Simulation summary

We ran r2SCAN ΔSCF on r2SCAN+rVV10 geometries on a surface Hf atom (bonded to 7 O; 2.0 Å below the adsorbate-free surface's top heavy atom) beside intact adsorbed Hf(NMe2)4 on hydroxylated (1̄11) surface of monoclinic HfO₂ (2.3 terminal OH/nm², 2.3 bridging OH/nm², 2.3 H₂O/nm²) (at a coverage of 0.76/nm²) (remark: its lab check passed, but had no case like this; its calibration, in a metal, may not carry over; at best metastable, as a reacted form is lower; a bond of the surface opens; less sure for a transition metal in a compound) and found that its Hf 4f7/2 core ionization energy (relative to the vacuum level of the surface with no adsorbate, calibrated using one experimental peak) is 21.08 eV. When a Hf atom (in C8H21HfO4; bonded to 4 O, and to 3 Ru of the surface) of reacted Hf(OEt)4 (turned into C8H21HfO4 (with H from the slab, on Ru)) on Ru(0001), with a full layer of H in fcc hollows (coverage 0.63 per nm²) is calculated with PBEsol ΔSCF on r2SCAN+rVV10 geometries (remark: its lab check passed, but had no case like this; its calibration, in a metal, may not carry over; other products may be lower; less sure for a transition metal in a compound), the Hf 4f7/2 core-level binding energy (CLBE, Fermi-level reference, aligned to one measured peak) is 15.27 eV. We ran r2SCAN ΔSCF on r2SCAN+rVV10 geometries on a Hf atom (bonded to 4 O, and to Mo of the surface) of intact adsorbed Hf(OiPr)4 on uncovered (110) face of molybdenum (at a coverage of 0.65/nm²) (remark: its lab check passed, but had no case like this; its calibration, in a metal, may not carry over; less sure for a transition metal in a compound) and found that its Hf 4f7/2 core-level binding energy (CLBE, Fermi-level reference, aligned to one measured peak) is 15.31 eV.